Computed values

LaCu2Sn2 (space group P4/nmm) / r2SCAN / CIE 1976 lightness 77 / CIELAB a* 0.00 / CIELAB b* (+ yellow, − blue) 1 / CIELAB chroma C* 1
SrMgZnIn2 (space group No. 107) / r2SCAN / CIE 1976 lightness 81 / CIELAB a* 0.00 / CIELAB b* (+ yellow, − blue) -3 / CIELAB chroma C* 3